CHC(O)O(a) → CC(O)O(a) + H(a) on the Mo(321) facet
functional: harmonic transition-state theory on RPBE//rev-vdW-DF2
base-10 logarithm of the forward reaction rate constant in s⁻¹ at 200 °C: 9.5
base-10 logarithm of the forward reaction rate constant in s⁻¹ at 300 °C: 10.2
base-10 logarithm of the forward reaction rate constant in s⁻¹ at 400 °C: 10.7
log10(k_rev/s⁻¹) at 300 °C, per site at unit coverages: 4.9

scission of surface-bound CH₃C(C)CC(CH)CH₃ into surface-bound CH₃C(C)CCCH₃ and CH on Ru(101̄1)
functional: harmonic transition-state theory on rev-vdW-DF2
remark: this method missed its lab check on barriers
base-10 logarithm of the forward reaction rate constant in s⁻¹ at 200 °C: 7.0
base-10 logarithm of the forward reaction rate constant in s⁻¹ at 300 °C: 8.1
base-10 logarithm of the forward reaction rate constant in s⁻¹ at 400 °C: 8.8
log10(k_rev/s⁻¹) at 300 °C, per site at unit coverages: -0.1

scission of surface-bound CHCOH into surface-bound COH and CH on Rh(111)
functional: harmonic transition-state theory on optB88-vdW//rev-vdW-DF2
remark: the same calculation in rev-vdW-DF2 missed its lab check on barriers; no saddle, as the path falls straight to the products
base-10 logarithm of the forward reaction rate constant in s⁻¹ at 200 °C: 7.8
base-10 logarithm of the forward reaction rate constant in s⁻¹ at 300 °C: 8.6
base-10 logarithm of the forward reaction rate constant in s⁻¹ at 400 °C: 9.2
log10(k_rev/s⁻¹) at 300 °C, per site at unit coverages: 3.1
common logarithm of the reaction probability per molecule striking the surface from the gas at 300 °C: 0.0